Simulation summary

BaMg<sub>2</sub>(AsO<sub>4</sub>)<sub>2</sub> in R-3, no. 148, hole carriers by r2SCAN + SOC => Seebeck coefficient at 300 K (doping 1e+18 per cm³) 679 μV/K, Seebeck coefficient at 300 K (doping 1e+19 per cm³) 481 μV/K, Seebeck coefficient at 300 K (doping 1e+20 per cm³) 293 μV/K, Seebeck coefficient at 300 K (doping 1e+21 per cm³) 139 μV/K
MgNiF<sub>6</sub> in R-3, no. 148, negative charge carriers (e⁻) by r2SCAN+U + SOC (remark: The electrons are so heavy that they may hop rather than move in bands, which the calculation assumes) => Seebeck coefficient at 300 K (doping 1e+18 per cm³) -830 μV/K, Seebeck coefficient at 300 K (doping 1e+19 per cm³) -632 μV/K, Seebeck coefficient at 300 K (doping 1e+20 per cm³) -434 μV/K, Seebeck coefficient at 300 K (doping 1e+21 per cm³) -237 μV/K
YSc<sub>2</sub>N<sub>3</sub> in P-3m1, no. 164, negative charge carriers (e⁻) by r2SCAN + SOC (remark: The undoped crystal's own electrons and holes change the coefficient by 10 μV/K or more up to 10¹⁹ per cm³ at 600 K and up to 10¹⁹ at 900 K, and the second set's often at heavier doping and lower temperature too. Those values hang on the gap, and on giving electrons and holes the same relaxation time. r2SCAN usually makes a gap too narrow. HSE06 gives these bands a gap of 0.91 eV) => Seebeck coefficient at 300 K (doping 1e+18 per cm³) -446 μV/K, Seebeck coefficient at 300 K (doping 1e+19 per cm³) -252 μV/K, Seebeck coefficient at 300 K (doping 1e+20 per cm³) -92 μV/K, Seebeck coefficient at 300 K (doping 1e+21 per cm³) -24 μV/K
ordered In<sub>0.2</sub>Al<sub>0.8</sub>Sb in Imm2, no. 44, negative charge carriers (e⁻) by r2SCAN + SOC => Seebeck coefficient at 300 K (doping 1e+18 per cm³) -497 μV/K, Seebeck coefficient at 300 K (doping 1e+19 per cm³) -309 μV/K, Seebeck coefficient at 300 K (doping 1e+20 per cm³) -158 μV/K, Seebeck coefficient at 300 K (doping 1e+21 per cm³) -53 μV/K